First-principles data

compound; system; method; result
an isolated pair of neutral Sn and Pt atoms; lowest electronic state found, spin-unrestricted; scalar-relativistic r2SCAN; "expectation value of S² (1.5 Å apart) 0.00; expectation value of S² (1.6 Å apart) 0.00; expectation value of S² (1.8 Å apart) 0.00; expectation value of S² (2 Å apart) 0.00; expectation value of S² (2.2 Å apart) 0.00"
pair of neutral Li and N atoms in vacuum; lowest electronic state found, unrestricted calculation; scalar-relativistic r2SCAN; "expectation value of S² (1.2 Å apart) 2.01; expectation value of S² (1.3 Å apart) 2.01; expectation value of S² (1.4 Å apart) 2.01; expectation value of S² (1.5 Å apart) 2.02"
pair of neutral F and Mn atoms in vacuum; lowest electronic state found, unrestricted calculation; scalar-relativistic r2SCAN; "expectation value of S² (0.4 Å apart) 6.00; expectation value of S² (0.45 Å apart) 0.00; expectation value of S² (0.5 Å apart) 0.00; expectation value of S² (0.6 Å apart) 2.00; expectation value of S² (0.7 Å apart) 2.00; expectation value of S² (0.8 Å apart) 0.00"
pair of neutral He and F atoms in vacuum; lowest electronic state found, unrestricted calculation; scalar-relativistic r2SCAN; "expectation value of S² (0.25 Å apart) 0.75; expectation value of S² (0.3 Å apart) 0.75; expectation value of S² (0.35 Å apart) 0.75; expectation value of S² (0.4 Å apart) 0.75; expectation value of S² (0.45 Å apart) 0.75; expectation value of S² (0.5 Å apart) 0.75"
an isolated pair of neutral Sc and Tl atoms; lowest electronic state found, spin-unrestricted; scalar-relativistic r2SCAN; "expectation value of S² (1.3 Å apart) 6.01; expectation value of S² (1.4 Å apart) 6.01; expectation value of S² (1.5 Å apart) 6.01; expectation value of S² (1.6 Å apart) 6.01; expectation value of S² (1.8 Å apart) 2.04; expectation value of S² (2 Å apart) 2.09"
pair of neutral Rb and W atoms in vacuum; lowest electronic state found, unrestricted calculation; scalar-relativistic r2SCAN; "expectation value of S² (0.35 Å apart) 3.76; expectation value of S² (0.4 Å apart) 0.76; expectation value of S² (0.45 Å apart) 0.77; expectation value of S² (0.5 Å apart) 0.78; expectation value of S² (0.6 Å apart) 0.76; expectation value of S² (0.7 Å apart) 0.76"
an isolated pair of neutral He and O atoms; lowest electronic state found, spin-unrestricted; scalar-relativistic r2SCAN; "expectation value of S² (0.05 Å apart) 0.00; expectation value of S² (0.07 Å apart) 0.00; expectation value of S² (0.1 Å apart) 0.00; expectation value of S² (0.125 Å apart) 0.00; expectation value of S² (0.15 Å apart) 0.00; expectation value of S² (0.2 Å apart) 0.00"
pair of neutral Ne and Ru atoms in vacuum; lowest electronic state found, unrestricted calculation; scalar-relativistic r2SCAN; "expectation value of S² (1.1 Å apart) 2.02; expectation value of S² (1.2 Å apart) 2.02; expectation value of S² (1.3 Å apart) 2.02; expectation value of S² (1.4 Å apart) 2.01; expectation value of S² (1.5 Å apart) 2.01; expectation value of S² (1.6 Å apart) 2.01"